DFT results

crystal; system; theory; remark; solute segregation energy to the lowest-energy site from a substitutional site in bulk Rh (negative if bound) [eV]
Ti at the Σ3 (112)[1-10] symmetric tilt grain boundary in fcc Rh; one solute atom per 0.71 nm²; r2SCAN meta-GGA; this method missed its lab check; 0.06